{"formula": "a-SiO2 with 4.1 surface OH sites per nm²", "case": "etch step (*O)3Si(OH) + H2O(g) + NH3(g) → (*O)2Si(OH)2 + *OH + NH3(g) (H2O breaking the Si-O back bond, with NH3 as the proton's relay), Si site with initial Si-O bond lengths of 1.59, 1.62, 1.64 and 1.65 Å, cleavage of the 1.62 Å bond, 1.45 nm² surface cell", "xc": "r2SCAN+rVV10", "remark": "one patch of a glass that a learned potential made; one site of one small amorphous model; the surface is metastable, as it has a lower form", "highest occupied orbital energy of the initial slab on the absolute vacuum scale [eV]": -8.14, "lowest unoccupied level of the slab relative to the vacuum level before reaction [eV]": -1.94, "slab HOMO energy vs. vacuum after reaction, with any gas-phase product removed [eV]": -8.24, "lowest unoccupied energy level of the slab relative to vacuum after the reaction step and removal of any gaseous product [eV]": -1.89}
{"formula": "Si(001)-2x1:H containing one Ge atom in the subsurface position right below the reaction site", "case": "reaction PH3(g) + H* → PH2* + H2(g) (exchange with a surface group; the two bonds swap partners) at a surface Si atom, lateral cell area of 2.36 nm²", "xc": "RPBE//r2SCAN+rVV10", "remark": "not checked against measurements", "surface reaction barrier from the adsorbed reactant, E_act [eV]": 2.07, "ETS − E(separated reactants) [eV]": 2.27, "reverse barrier from the adsorbed products [eV]": 2.32, "overall kinetic barrier for reaction and desorption (largest cumulative climb between any state and a later one) [eV]": 2.27}
{"formula": "gaseous TaO(OH)", "case": "name: hydroxooxotantalum", "xc": "binary-encounter-Bethe (BEB) theory on Hartree-Fock orbitals with an ωB97M-V threshold", "remark": "not checked against measurements; Hartree-Fock's electronic state may differ from DFT's; spin-contaminated", "electron-impact ionisation rate coefficient for Maxwellian electrons at kT = 2 eV [m³/s]": 6.5e-16, "electron-impact ionisation rate coefficient for Maxwellian electrons at kT = 3 eV [m³/s]": 3.4e-15, "electron-impact ionisation rate coefficient for Maxwellian electrons at kT = 5 eV [m³/s]": 1.6e-14, "electron-impact ionisation rate coefficient for Maxwellian electrons at kT = 10 eV [m³/s]": 6.4e-14}
{"formula": "gaseous BMe2(NCO)", "case": "name: (isocyanato)dimethylborane", "xc": "ωB97M-V//ωB97X-D3(BJ)", "remark": "the ion is at best metastable", "C 2p component of the MO hosting the attached electron after geometry relaxation of the anion [%]": 30, "O 2p component of the MO hosting the attached electron after geometry relaxation of the anion [%]": 20, "B 2p component of the MO hosting the attached electron after geometry relaxation of the anion [%]": 13, "C 2s component of the MO hosting the attached electron after geometry relaxation of the anion [%]": 12, "N 2p component of the MO hosting the attached electron after geometry relaxation of the anion [%]": 12, "proportion of the added electron's orbital lying outside the occupied shells of the free atoms at the optimized anion geometry [%]": 10}